Simulation summary

Zr2SnPtSe8 (space group P3m1), As_Se center (site 3 of 8), substitution level 1/32 by rVV10 => substitution energy 1.7 eV
Bi5SbSe2Te7 (space group P1), P_Se center (next to 6 Bi), substitution level 1/4 by rVV10 => substitution energy 1.6 eV
MnGa4 (space group R-3m), Pd substituting for Mn, 1 in 6 by HSE06 (remark: doubtful: it includes the strain energy of another functional's geometry) => substitution energy -0.5 eV
Ag2HgSe2 (space group P-1), Au_Ag center, substitution level 1/14 by r²SCAN => substitution energy 0.0 eV
Ta2NbMoS8 (space group Pmm2), Te substituting for S (next to 2 Mo and 1 Ta), 1 in 16 by r²SCAN (remark: doubtful: it includes the strain energy of another functional's geometry) => substitution energy 1.0 eV
anorpiment (As2S3) (space group P-1), Sb substituting for S (site 5 of 6), 1 in 24 by rVV10 => substitution energy 1.5 eV
InGaO3 II, Ca_In center, substitution level 1/6 by PET-OMat-S (machine-learned potential) => substitution energy -1.5 eV
Nb4AlSnC2 (space group P-6m2), Si substituting for C, 1 in 8 by PET-OMat-S (machine-learned potential) => substitution energy 2.4 eV
Nb2IrPdSi2 (space group Pmc21), Zn substituting for Si (site 1 of 2), 1 in 8 by PBEsol => substitution energy 1.7 eV
rock salt InP, S_P center, substitution level 1/16 by SG4 => substitution energy -1.3 eV
B20 NiSi (space group P213), Mg_Ni center, substitution level 1/16 by HSE06 (remark: doubtful: it includes the strain energy of another functional's geometry) => substitution energy 2.9 eV
AlB2-type NbB2 (space group P6/mmm), Cd_Nb center, substitution level 1/8 by BLYP (remark: doubtful: it includes the strain energy of another functional's geometry) => substitution energy 4.6 eV
Cu2Cr3TaS8 (space group P2/m), Co_Cu center, substitution level 1/4 by r²SCAN (remark: not the ground state) => substitution energy -0.1 eV
wollastonite-type CaGeO3, Mn_Ge center (site 2 of 3), substitution level 1/6 by LDA (remark: doubtful: it includes the strain energy of another functional's geometry) => substitution energy 1.3 eV
Cu2O (space group Pn-3m), Pt_Cu center, substitution level 1/16 by r²SCAN => substitution energy 0.9 eV
AgCu2GaS4 (space group I-42m), P substituting for S, 1 in 16 by r²SCAN => substitution energy 1.2 eV
Zr5Te4 (space group I4/m), Hf substituting for Zr (7-fold site), 1 in 15 by HSE06 (remark: doubtful: it includes the strain energy of another functional's geometry) => substitution energy 0.4 eV
In4Al3P4As3 (space group Cm), S substituting for P (site 3 of 4), 1 in 12 by r²SCAN (remark: doubtful) => substitution energy 0.4 eV
NaCl-type RbBr, O_Br center, substitution level 1/16 by PBEsol => substitution energy 3.2 eV
Sc3Te2Se2 (space group P-1), Ga_Sc center (next to 3 Se and 3 Te), substitution level 1/12 by PET-OMat-S (machine-learned potential) => substitution energy 2.6 eV
β-Mn-type Mo3Al2C, Mn_Mo center, substitution level 1/12 by PBEsol => substitution energy 0.0 eV
Ba5Nb4O15 (space group P-3m1), Na substituting for Ba (site 3 of 3), 1 in 5 by MACE-MPA-0 (machine-learned potential) => substitution energy 3.6 eV
Ga6P2AsSb3 (space group P3m1), Se_Sb center (site 2 of 3), substitution level 1/9 by PET-OMat-S (machine-learned potential) => substitution energy -0.6 eV
VFe4Ga3 (space group I4/mmm), Cd_Ga center (site 2 of 2), substitution level 1/15 by SevenNet-l3i5 (machine-learned potential) => substitution energy 1.6 eV